Computed values

Task: estimate the r²SCAN result for InAs (F-43m) with Ti on 3.12% of the In sites (5.6×10²⁰ cm⁻³) (periodic array of neutral dopants, at the undoped r2SCAN+rVV10 lattice, site symmetry -42m, no spin-orbit coupling) (remark: not checked against measurements; another form is close in energy, and other methods may prefer it).
Answer: magnetic moment per dopant 0.93 μB, magnetic moment on Ti 0.79 μB and magnetic moment on Ti's neighbors -0.07 μB

Q: What does LAK on r2SCAN geometries give for α-Ga2O3 (R-3c) with W on 1.56% of the Ga sites (6.5×10²⁰ cm⁻³) (periodic array of neutral dopants, at the undoped r2SCAN lattice, no spin-orbit coupling) (remark: not checked against measurements)?
A: The magnetic moment per dopant is 3 μB, the magnetic moment on W is 2.30 μB and the magnetic moment on W's neighbors is 0.14 μB.

Task: estimate the LAK on r2SCAN geometries result for 4H-SiC:In (P63mc, 1.56% of Si sites, [In] = 7.6×10²⁰ cm⁻³) (ordered array of neutral impurities on hexagonal (h) sites, 4 nearest-neighbor C, pure host's r2SCAN lattice, local symmetry 3m, spin-orbit coupling neglected) (remark: not checked against measurements; another form is close in energy, and other methods may prefer it; its carriers are neither clearly free nor bound).
Answer: magnetic moment per dopant 0.58 μB, magnetic moment on In 0.05 μB and magnetic moment on In's neighbors 0.15 μB

Q: What does TASK on r2SCAN geometries give for ZnTe:In (F-43m, N_In = 5.6×10²⁰ cm⁻³, 3.12% of Zn sites) (periodic impurity array (q = 0), undoped r2SCAN+rVV10 latt. params., w/o SOC) (remark: not checked against measurements)?
A: The magnetic moment per dopant is 1 μB, the magnetic moment on In is 0.18 μB and the magnetic moment on In's neighbors is 0.42 μB.

Task: estimate the TASK on r2SCAN geometries result for InP:Sn (F-43m, N_Sn = 3.1×10²⁰ cm⁻³, 1.56% of P sites) (periodic impurity array (q = 0), undoped r2SCAN+rVV10 latt. params., w/o SOC) (remark: not checked against measurements; its carriers are neither clearly free nor bound).
Answer: magnetic moment per dopant 0.87 μB, magnetic moment on Sn 0.17 μB and magnetic moment on Sn's neighbors 0.08 μB

Task: estimate the TASK on r2SCAN geometries result for V-substituted 3C-SiC (F-43m) at a doping level of 3.0×10²¹ atoms/cm³ (6.25% of Si lattice positions) (periodic impurity array (q = 0), undoped r2SCAN latt. params., site sym. -42m, w/o SOC) (remark: not checked against measurements; another form is close in energy, and other methods may prefer it).
Answer: magnetic moment per dopant 1 μB, magnetic moment on V 1.09 μB and magnetic moment on V's neighbors -0.16 μB

Q: What does LAK on r2SCAN geometries give for Zn2SnO4 (P4122) with Ce on 6.25% of the Zn sites (1.5×10²¹ cm⁻³) (periodic array of neutral dopants, site beside 4 O, at the undoped r2SCAN lattice, site symmetry 2, no spin-orbit coupling) (remark: not checked against measurements)?
A: The magnetic moment per dopant is 1.05 μB, the magnetic moment on Ce is 1.01 μB and the magnetic moment on Ce's neighbors is -0.03 μB.

Q: What does TASK on r2SCAN+rVV10 geometries give for Sn-substituted 2H-MoTe2 (P63/mmc, 4.17% of Mo replaced, N_Sn = 5.4×10²⁰ cm⁻³) (bulk layered material, ordered neutral dopants, lattice constants fixed at pristine r2SCAN+rVV10 values, SOC neglected) (remark: not checked against measurements)?
A: The magnetic moment per dopant is 2 μB, the magnetic moment on Sn is -0.03 μB and the magnetic moment on Sn's neighbors is -0.16 μB.